Compound  Space group  System  Functional  Remark  Result
ordered Cd0.4Zn0.6S0.4Te0.6  Cm  indium dopant on a cadmium site (next to 4 Te), 1/6 substitution  HSE06  doubtful  total spin magnetic moment of the cell 0.500 μ_B; maximum site-projected spin moment 0.107 μ_B
NaCaIrH6  F-43m  neutral interstitial hydrogen, supercell size: 72 atoms  PBEsol  doubtful  total spin magnetic moment of the cell 0.206 μ_B; maximum site-projected spin moment 0.009 μ_B
Li2CdSiO4  Pmn2_1  boron dopant on a silicon site, 1/4 substitution  PBEsol+D3(BJ)  -  total spin magnetic moment of the cell 1 μ_B; maximum site-projected spin moment 0.264 μ_B
Na2CrF4  P2_1/c  oxygen dopant on a fluorine site (3-fold site), 1/16 substitution  LDA  -  total spin magnetic moment of the cell 15 μ_B; maximum site-projected spin moment 3.966 μ_B
Sr3V2O8  R-3m  Al substituting for V, 12.5% Al  r2SCAN+D3(BJ)-ATM  -  total spin magnetic moment of the cell 2 μ_B
Rb6Ag3Cr3Se2Cl16  P1  middle pair  HLE17  doubtful  total spin magnetic moment of the cell 7 μ_B; maximum site-projected spin moment 3.267 μ_B
Na2SrPbCl6  R3  neutral hydrogen in an interstitial position, supercell size: 40 atoms  r2SCAN  -  total spin magnetic moment of the cell 1 μ_B; maximum site-projected spin moment 0.347 μ_B
ordered NaGaS0.5Se1.5  C2  neutral gallium vacancy, supercell size: 48 atoms  SCAN+rVV10  -  total spin magnetic moment of the cell 1 μ_B; maximum site-projected spin moment 0.304 μ_B
Li2TiO3  C2/c  neutral lithium vacancy (site 2 of 2), supercell size: 36 atoms  r2SCAN  -  total spin magnetic moment of the cell 0.913 μ_B; maximum site-projected spin moment 0.073 μ_B
tialite (Al2TiO5)  -  iron dopant on an aluminum site, 1/12 substitution  PBEsol  -  total spin magnetic moment of the cell 5 μ_B; maximum site-projected spin moment 3.781 μ_B
ordered Mg0.5Zn0.5MoO4  P2  tantalum dopant on a molybdenum site (site 1 of 2), 1/4 substitution  r2SCAN  -  total spin magnetic moment of the cell 1 μ_B; maximum site-projected spin moment 0.128 μ_B
BaTiO3  C2/m  neutral O vacancy (site 3 of 3), 30-atom cell  r2SCAN  -  total spin magnetic moment of the cell 2 μ_B; maximum site-projected spin moment 0.398 μ_B
In4Al2PAs5  P3m1  neutral arsenic vacancy (site 2 of 5), supercell size: 36 atoms  mBEEF  doubtful  total spin magnetic moment of the cell 1 μ_B
BaIn2Te4  Cccm  Bi substituting for Te (site 1 of 2), 1 in 16  WC  -  total spin magnetic moment of the cell 1 μ_B; maximum site-projected spin moment 0.663 μ_B
ordered Sn0.4375Ge0.5625  P3m1  neutral germanium vacancy (site 3 of 9), supercell size: 48 atoms  PBEsol  doubtful: the moment doesn't fit the electron count, so bands are partly filled on this k-mesh  total spin magnetic moment of the cell 0.527 μ_B; maximum site-projected spin moment 0.040 μ_B
ordered Mg0.25Zn0.75S0.25Se0.75  Cm  copper dopant on a magnesium site, 1/4 substitution  PBEsol  doubtful  total spin magnetic moment of the cell 0.473 μ_B; maximum site-projected spin moment 0.147 μ_B
Rb2FeI4  P2_1  neutral iodine vacancy (site 3 of 4), supercell size: 28 atoms  PBEsol0  -  total spin magnetic moment of the cell 15 μ_B; maximum site-projected spin moment 3.568 μ_B
Mg2Co3CuO8  R3m  iridium dopant on a cobalt site, 1/6 substitution  OFR2  -  total spin magnetic moment of the cell 4 μ_B; maximum site-projected spin moment 0.618 μ_B
galena (PbS)  -  tantalum dopant on a lead site, 1/16 substitution  r2SCAN-L  doubtful: the moment doesn't fit the electron count, so bands are partly filled on this k-mesh  total spin magnetic moment of the cell 1.266 μ_B; maximum site-projected spin moment 0.844 μ_B
geikielite (MgTiO3)  R-3  hafnium dopant on a magnesium site, 1/8 substitution  LDA+U  -  total spin magnetic moment of the cell 2 μ_B; maximum site-projected spin moment 0.304 μ_B
MgMoF5  C2/c  neutral antisite magnesium on the molybdenum sublattice, supercell size: 28 atoms  LDA  not the ground state  total spin magnetic moment of the cell 8 μ_B; maximum site-projected spin moment 1.828 μ_B
ordered Ga0.5Al0.5P0.5Sb0.5  P2/m  neutral antisite gallium on the phosphorus sublattice, supercell size: 32 atoms  optB88-vdW  doubtful  total spin magnetic moment of the cell 0.184 μ_B; maximum site-projected spin moment 0.020 μ_B
Ag2BC11F10  Cm  far pair  HLE16  -  total spin magnetic moment of the cell 2 μ_B; maximum site-projected spin moment 0.242 μ_B
rhombohedral BaCN2  -  aluminum dopant on a carbon site, 1/12 substitution  r2SCAN  -  total spin magnetic moment of the cell 1 μ_B; maximum site-projected spin moment 0.296 μ_B